formula; symmetry; case; method; remark; substitution energy [eV]
tetragonal strontium nickel tungstate; -; Fe incorporated on the Ni sublattice (Fe_Ni), 1 in 4; r2SCAN; -; 0.7
Sn4IrRuCa2; Amm2, orthorhombic; Sr incorporated on the Ca sublattice (Sr_Ca) (next to 3 Ir and 10 Sn), 1 in 8; r2SCAN; -; 0.2
Al2Ir2FeMnHf2; P-4m2, tetragonal; vanadium incorporated on the Mn sublattice, 1 in 4; r2SCAN; -; -0.4
Ni3Pd3FeMn; P4mm, tetragonal; Cu incorporated on the Mn sublattice (Cu_Mn), 1 in 4; r2SCAN; doubtful: it includes the strain energy of another functional's geometry; 1.1
GaHf2C; P63/mmc, hexagonal; In incorporated on the Ga sublattice (In_Ga), 1 in 8; r2SCAN; -; 0.3
La2Te5; P21/m, monoclinic; Se incorporated on the Te sublattice (Se_Te) (site 5 of 5), 1 in 20; vdW-DF-cx; doubtful: it includes the strain energy of another functional's geometry; 0.0
NiAs-type magnesium telluride; P63/mmc, hexagonal; Sr incorporated on the Mg sublattice (Sr_Mg), 1 in 24; HSE06; doubtful: it includes the strain energy of another functional's geometry; -1.2
BaRhF6; R-3m; S substituting for F, 1 in 18; SevenNet-l3i5 (machine-learned potential); -; 3.1
kesterite-type copper zinc germanium sulfide; -; Ca incorporated on the Zn sublattice (Ca_Zn), 1 in 5; r2SCAN+D3(BJ)-ATM; -; -1.8
Cd2Zn2S3Se; Fmm2; Te substituting for S (site 2 of 2), 1 in 12; PBEsol; -; 1.0
ZnCu2SiSSe3; Cm, monoclinic; Ga incorporated on the Zn sublattice (Ga_Zn), 1 in 4; PBEsol; -; 1.0
Bi3TeS2; P-3m1, trigonal; P incorporated on the S sublattice (P_S) (6-fold site), 1 in 12; rVV10; -; 1.4